Relaxed structures from a DFT study of the reaction Sb2(g) → Sb2* (adsorption of a growth species) on H-covered InP(001)-2×2; one H on each dimer

They can include metastable forms, forms that only their symmetry keeps from distorting, and reference structures, such as a clean host or a free molecule. Many lattices were held, and may come from another functional. Learned potentials proposed many of the starting structures, and made any amorphous part.

A slab (16 H, 24 In, 32 P and 2 Sb atoms), relaxed in r2SCAN+rVV10 with the first 28 atoms held:
74
Lattice="11.7716 0 0 0 11.7716 0 0 0 25" pbc="T T F"
H 0.703 0.703 6
H 6.588 0.703 6
H 2.24 2.24 6
H 8.126 2.24 6
H 5.183 5.183 6
H 11.069 5.183 6
H 0.703 6.588 6
H 6.588 6.588 6
H 2.24 8.126 6
H 8.126 8.126 6
H 5.183 11.069 6
H 11.069 11.069 6
P 1.472 1.472 6.929
P 7.357 1.472 6.929
P 4.414 4.414 6.929
P 10.3 4.414 6.929
P 1.472 7.357 6.929
P 7.357 7.357 6.929
P 4.414 10.3 6.929
P 10.3 10.3 6.929
In 2.943 0 8.4
In 8.829 0 8.4
In 0 2.943 8.4
In 5.886 2.943 8.4
In 2.943 5.886 8.4
In 8.829 5.886 8.4
In 0 8.829 8.4
In 5.886 8.829 8.4
P 4.446 1.468 9.881
P 10.246 1.559 9.857
P 7.426 4.371 9.856
P 1.474 4.456 9.889
P 10.349 7.338 9.882
P 4.358 7.432 9.893
P 1.568 10.235 9.865
P 7.334 10.351 9.861
In 0.034 0.022 11.133
In 5.876 5.863 11.207
In 8.874 8.895 11.217
In 3.054 3.055 11.28
In 5.935 0.056 11.457
In 8.878 3.019 11.471
In 0.05 5.912 11.48
In 3.012 8.908 11.531
P 1.453 1.563 12.537
P 7.335 7.426 12.545
P 10.373 10.343 12.586
P 4.621 4.327 12.755
P 7.447 1.505 12.982
P 10.295 4.495 13.057
P 1.54 7.389 13.054
P 4.469 10.398 13.097
In 2.79 0.243 14.22
In 11.747 2.725 14.253
In 3.284 5.865 14.257
In 8.758 6.221 14.254
In 5.98 8.653 14.315
In 11.574 8.902 14.277
In 9.089 11.742 14.265
In 5.999 2.959 14.636
P 2.023 3.843 15.444
P 8.164 9.583 15.463
P 0.712 11.086 15.473
P 3.635 2.296 15.595
P 6.651 5.333 15.571
P 10.925 0.876 15.826
P 9.72 8.016 15.802
P 5.036 6.838 15.862
H 1.774 4.09 16.816
H 7.851 9.932 16.798
H 1.098 10.803 16.805
H 7.055 5.13 16.912
Sb 6.846 1.371 17.036
Sb 4.343 1.401 17.865

A slab (16 H, 24 In, 32 P and 2 Sb atoms), relaxed in r2SCAN+rVV10 with the first 28 atoms held:
74
Lattice="11.7716 0 0 0 11.7716 0 0 0 25" pbc="T T F"
H 0.703 0.703 6
H 6.588 0.703 6
H 2.24 2.24 6
H 8.126 2.24 6
H 5.183 5.183 6
H 11.069 5.183 6
H 0.703 6.588 6
H 6.588 6.588 6
H 2.24 8.126 6
H 8.126 8.126 6
H 5.183 11.069 6
H 11.069 11.069 6
P 1.472 1.472 6.929
P 7.357 1.472 6.929
P 4.414 4.414 6.929
P 10.3 4.414 6.929
P 1.472 7.357 6.929
P 7.357 7.357 6.929
P 4.414 10.3 6.929
P 10.3 10.3 6.929
In 2.943 0 8.4
In 8.829 0 8.4
In 0 2.943 8.4
In 5.886 2.943 8.4
In 2.943 5.886 8.4
In 8.829 5.886 8.4
In 0 8.829 8.4
In 5.886 8.829 8.4
P 4.434 1.467 9.876
P 10.267 1.521 9.869
P 1.467 4.445 9.862
P 7.405 4.439 9.858
P 10.366 7.319 9.887
P 4.39 7.436 9.888
P 1.541 10.247 9.888
P 7.344 10.342 9.874
In 8.858 8.837 11.221
In 11.732 11.717 11.239
In 2.987 3.011 11.262
In 5.967 5.996 11.286
In 8.908 3.07 11.376
In 5.886 0.024 11.455
In 0.096 5.9 11.473
In 3.068 8.937 11.499
P 1.462 1.469 12.596
P 4.495 4.467 12.625
P 10.279 10.23 12.716
P 7.364 1.673 12.821
P 7.424 7.488 12.766
P 10.38 4.401 13.014
P 1.638 7.364 12.977
P 4.515 10.332 13.107
In 8.814 0.001 14.093
In 2.975 0.284 14.252
In 0.17 2.81 14.31
In 5.733 3.037 14.316
In 3.347 5.934 14.322
In 8.919 6.083 14.299
In 11.69 8.75 14.271
In 6.247 8.859 14.656
P 0.807 10.951 15.417
P 2.311 3.733 15.49
P 6.733 5.2 15.507
P 10.914 0.637 15.636
P 3.846 2.131 15.823
P 5.206 6.781 15.898
P 10.53 7.237 15.948
Sb 6.796 11.405 16.099
P 8.898 8.699 16.153
H 1.953 4.022 16.828
H 7.065 4.835 16.835
H 1.075 10.7 16.787
Sb 9.321 11.003 17.343
H 8.302 8.263 17.376

A slab (16 H, 24 In, 32 P and 2 Sb atoms), relaxed in r2SCAN+rVV10 with the first 28 atoms held:
74
Lattice="11.7716 0 0 0 11.7716 0 0 0 25" pbc="T T F"
H 0.703 0.703 6
H 6.588 0.703 6
H 2.24 2.24 6
H 8.126 2.24 6
H 5.183 5.183 6
H 11.069 5.183 6
H 0.703 6.588 6
H 6.588 6.588 6
H 2.24 8.126 6
H 8.126 8.126 6
H 5.183 11.069 6
H 11.069 11.069 6
P 1.472 1.472 6.929
P 7.357 1.472 6.929
P 4.414 4.414 6.929
P 10.3 4.414 6.929
P 1.472 7.357 6.929
P 7.357 7.357 6.929
P 4.414 10.3 6.929
P 10.3 10.3 6.929
In 2.943 0 8.4
In 8.829 0 8.4
In 0 2.943 8.4
In 5.886 2.943 8.4
In 2.943 5.886 8.4
In 8.829 5.886 8.4
In 0 8.829 8.4
In 5.886 8.829 8.4
P 4.466 1.452 9.882
P 10.235 1.565 9.876
P 7.449 4.349 9.864
P 1.447 4.471 9.866
P 10.354 7.339 9.881
P 4.349 7.449 9.876
P 1.57 10.228 9.861
P 7.34 10.349 9.869
In 0.04 0.02 11.129
In 5.918 5.908 11.14
In 2.999 3.02 11.214
In 8.895 8.903 11.223
In 5.929 0.02 11.486
In 8.891 3.025 11.536
In 0.051 5.921 11.492
In 2.996 8.895 11.543
P 1.506 1.502 12.537
P 7.393 7.388 12.538
P 4.46 4.487 12.593
P 10.38 10.358 12.593
P 7.402 1.514 13.056
P 10.368 4.477 13.098
P 1.516 7.399 13.093
P 4.468 10.349 13.098
In 9.144 0.01 14.283
In 2.916 0.304 14.275
In 0.124 2.729 14.276
In 5.675 3.039 14.275
In 3.232 5.863 14.335
In 8.783 6.17 14.276
In 6.027 8.63 14.277
In 11.594 8.962 14.328
P 6.674 5.17 15.448
P 8.141 9.64 15.427
P 2.274 3.689 15.463
P 0.771 11.125 15.483
P 10.978 0.91 15.833
P 3.838 2.134 15.813
P 5.162 6.762 15.844
P 9.656 8.055 15.817
H 1.926 3.999 16.799
H 7.053 4.895 16.79
H 7.75 9.901 16.771
H 1.114 10.814 16.82
Sb 8.607 6.899 18.404
Sb 6.281 7.932 18.425

A slab (16 H, 24 In, 32 P and 2 Sb atoms), relaxed in r2SCAN+rVV10 with the first 28 atoms held:
74
Lattice="11.7716 0 0 0 11.7716 0 0 0 25" pbc="T T F"
H 0.703 0.703 6
H 6.588 0.703 6
H 2.24 2.24 6
H 8.126 2.24 6
H 5.183 5.183 6
H 11.069 5.183 6
H 0.703 6.588 6
H 6.588 6.588 6
H 2.24 8.126 6
H 8.126 8.126 6
H 5.183 11.069 6
H 11.069 11.069 6
P 1.472 1.472 6.929
P 7.357 1.472 6.929
P 4.414 4.414 6.929
P 10.3 4.414 6.929
P 1.472 7.357 6.929
P 7.357 7.357 6.929
P 4.414 10.3 6.929
P 10.3 10.3 6.929
In 2.943 0 8.4
In 8.829 0 8.4
In 0 2.943 8.4
In 5.886 2.943 8.4
In 2.943 5.886 8.4
In 8.829 5.886 8.4
In 0 8.829 8.4
In 5.886 8.829 8.4
P 1.437 4.479 9.843
P 4.479 1.44 9.87
P 10.248 1.53 9.876
P 7.434 4.378 9.864
P 4.389 7.433 9.878
P 10.317 7.372 9.885
P 1.536 10.25 9.862
P 7.378 10.314 9.909
In 2.997 3.021 11.158
In 5.982 5.964 11.218
In 11.751 11.737 11.214
In 0.021 5.938 11.429
In 8.902 8.88 11.353
In 5.948 0.014 11.477
In 8.886 3.015 11.468
In 3.015 8.912 11.462
P 1.495 1.524 12.484
P 4.459 4.481 12.537
P 7.458 7.359 12.752
P 10.395 10.288 12.792
P 7.403 1.553 13.022
P 10.375 4.45 13.003
P 1.55 7.386 12.958
P 4.435 10.363 13.054
In 2.932 0.368 14.206
In 0.133 2.774 14.216
In 5.634 3.032 14.228
In 3.193 5.863 14.231
In 9.112 0.097 14.339
In 5.894 8.634 14.335
In 8.764 5.871 14.447
In 0.141 8.972 14.442
P 2.277 3.704 15.418
P 6.421 5.171 15.499
P 0.816 11.331 15.487
P 9.229 8.519 15.647
P 7.687 10.065 15.661
P 10.978 1.039 15.834
P 3.831 2.144 15.788
P 4.943 6.783 15.839
H 1.921 4.038 16.746
H 6.69 4.788 16.834
H 1.218 11.076 16.819
H 7.344 10.397 16.997
Sb 9.249 6.505 17.202
Sb 11.25 8.507 17.187

A slab (16 H, 24 In, 32 P and 2 Sb atoms), relaxed in r2SCAN+rVV10 with the first 28 atoms held:
74
Lattice="11.7716 0 0 0 11.7716 0 0 0 25" pbc="T T F"
H 0.703 0.703 6
H 6.588 0.703 6
H 2.24 2.24 6
H 8.126 2.24 6
H 5.183 5.183 6
H 11.069 5.183 6
H 0.703 6.588 6
H 6.588 6.588 6
H 2.24 8.126 6
H 8.126 8.126 6
H 5.183 11.069 6
H 11.069 11.069 6
P 1.472 1.472 6.929
P 7.357 1.472 6.929
P 4.414 4.414 6.929
P 10.3 4.414 6.929
P 1.472 7.357 6.929
P 7.357 7.357 6.929
P 4.414 10.3 6.929
P 10.3 10.3 6.929
In 2.943 0 8.4
In 8.829 0 8.4
In 0 2.943 8.4
In 5.886 2.943 8.4
In 2.943 5.886 8.4
In 8.829 5.886 8.4
In 0 8.829 8.4
In 5.886 8.829 8.4
P 4.467 1.454 9.881
P 10.237 1.556 9.857
P 7.426 4.374 9.858
P 1.455 4.467 9.864
P 4.373 7.438 9.895
P 10.34 7.353 9.882
P 1.565 10.229 9.864
P 7.349 10.328 9.888
In 0.038 0.027 11.127
In 3.011 3.025 11.221
In 5.977 5.958 11.216
In 8.846 8.841 11.282
In 5.933 0.022 11.479
In 8.886 3.034 11.474
In 0.022 5.909 11.461
In 3.006 8.898 11.528
P 1.523 1.491 12.539
P 4.447 4.527 12.597
P 10.305 10.413 12.577
P 7.544 7.246 12.72
P 7.378 1.58 13.024
P 10.371 4.427 13.021
P 1.485 7.405 13.061
P 4.487 10.334 13.087
In 6.019 8.574 14.25
In 11.64 9.058 14.226
In 9.131 0.136 14.261
In 2.95 0.305 14.264
In 0.14 2.758 14.254
In 5.663 3.09 14.279
In 3.202 5.898 14.331
In 8.902 5.884 14.644
P 8.026 9.847 15.438
P 2.284 3.698 15.465
P 0.785 11.149 15.471
P 6.539 5.219 15.581
P 9.574 8.237 15.604
P 10.999 0.94 15.827
P 3.846 2.135 15.805
P 5.035 6.838 15.862
H 1.923 3.988 16.802
H 7.764 10.086 16.809
H 1.083 10.781 16.806
H 6.761 4.844 16.928
Sb 10.5 5.03 17.046
Sb 10.468 7.531 17.876

A slab (16 H, 24 In, 32 P and 2 Sb atoms), relaxed in r2SCAN+rVV10 with the first 28 atoms held:
74
Lattice="11.7716 0 0 0 11.7716 0 0 0 25" pbc="T T F"
H 0.703 0.703 6
H 6.588 0.703 6
H 2.24 2.24 6
H 8.126 2.24 6
H 5.183 5.183 6
H 11.069 5.183 6
H 0.703 6.588 6
H 6.588 6.588 6
H 2.24 8.126 6
H 8.126 8.126 6
H 5.183 11.069 6
H 11.069 11.069 6
P 1.472 1.472 6.929
P 7.357 1.472 6.929
P 4.414 4.414 6.929
P 10.3 4.414 6.929
P 1.472 7.357 6.929
P 7.357 7.357 6.929
P 4.414 10.3 6.929
P 10.3 10.3 6.929
In 2.943 0 8.4
In 8.829 0 8.4
In 0 2.943 8.4
In 5.886 2.943 8.4
In 2.943 5.886 8.4
In 8.829 5.886 8.4
In 0 8.829 8.4
In 5.886 8.829 8.4
P 4.467 1.451 9.881
P 10.235 1.565 9.876
P 7.45 4.348 9.865
P 1.448 4.469 9.866
P 10.354 7.339 9.882
P 4.349 7.448 9.877
P 1.57 10.228 9.862
P 7.34 10.35 9.868
In 0.043 0.023 11.13
In 5.918 5.906 11.142
In 3.001 3.018 11.214
In 8.892 8.902 11.222
In 5.931 0.022 11.486
In 8.89 3.024 11.54
In 0.052 5.919 11.491
In 3 8.898 11.545
P 1.507 1.504 12.54
P 7.389 7.392 12.539
P 4.465 4.48 12.593
P 10.376 10.362 12.589
P 7.402 1.514 13.062
P 10.368 4.477 13.1
P 1.52 7.396 13.088
P 4.471 10.353 13.099
In 9.144 0.009 14.286
In 2.918 0.306 14.278
In 0.124 2.729 14.279
In 5.676 3.039 14.285
In 3.24 5.863 14.332
In 8.778 6.171 14.276
In 6.024 8.631 14.281
In 11.593 8.959 14.316
P 8.144 9.636 15.428
P 2.273 3.693 15.463
P 6.671 5.179 15.452
P 0.772 11.12 15.481
P 10.981 0.906 15.835
P 3.833 2.136 15.82
P 5.156 6.767 15.849
P 9.664 8.054 15.808
H 1.929 4.007 16.8
H 7.068 4.917 16.792
H 7.753 9.89 16.773
H 1.11 10.803 16.818
Sb 8.644 6.894 18.425
Sb 6.329 7.938 18.471

A slab (16 H, 24 In, 32 P and 2 Sb atoms), relaxed in r2SCAN+rVV10 with the first 28 atoms held:
74
Lattice="11.7716 0 0 0 11.7716 0 0 0 25" pbc="T T F"
H 0.703 0.703 6
H 6.588 0.703 6
H 2.24 2.24 6
H 8.126 2.24 6
H 5.183 5.183 6
H 11.069 5.183 6
H 0.703 6.588 6
H 6.588 6.588 6
H 2.24 8.126 6
H 8.126 8.126 6
H 5.183 11.069 6
H 11.069 11.069 6
P 1.472 1.472 6.929
P 7.357 1.472 6.929
P 4.414 4.414 6.929
P 10.3 4.414 6.929
P 1.472 7.357 6.929
P 7.357 7.357 6.929
P 4.414 10.3 6.929
P 10.3 10.3 6.929
In 2.943 0 8.4
In 8.829 0 8.4
In 0 2.943 8.4
In 5.886 2.943 8.4
In 2.943 5.886 8.4
In 8.829 5.886 8.4
In 0 8.829 8.4
In 5.886 8.829 8.4
P 4.466 1.453 9.884
P 10.236 1.566 9.877
P 7.456 4.342 9.863
P 1.448 4.47 9.868
P 10.352 7.336 9.884
P 4.349 7.448 9.876
P 1.566 10.233 9.864
P 7.34 10.348 9.87
In 0.043 0.029 11.134
In 5.929 5.908 11.131
In 3.002 3.022 11.216
In 8.885 8.893 11.225
In 5.936 0.025 11.486
In 8.896 3.024 11.545
In 0.039 5.905 11.494
In 3 8.901 11.538
P 1.502 1.516 12.543
P 7.394 7.375 12.549
P 4.482 4.478 12.59
P 10.371 10.36 12.579
P 7.409 1.518 13.067
P 10.361 4.47 13.127
P 1.517 7.389 13.069
P 4.477 10.353 13.094
In 2.932 0.318 14.264
In 0.141 2.733 14.314
In 5.692 3.049 14.292
In 3.248 5.877 14.301
In 8.777 6.175 14.316
In 5.991 8.595 14.278
In 11.601 8.954 14.285
In 9.116 11.743 14.286
P 8.12 9.618 15.426
P 0.815 11.079 15.444
P 2.293 3.706 15.467
P 6.637 5.207 15.491
P 11.003 0.828 15.838
P 3.843 2.137 15.817
P 5.087 6.779 15.847
P 9.698 8.098 15.815
H 1.957 4.026 16.804
H 6.971 4.885 16.828
H 7.859 10.008 16.771
H 1.112 10.716 16.785
Sb 10.854 9.139 18.392
Sb 9.814 11.459 18.444
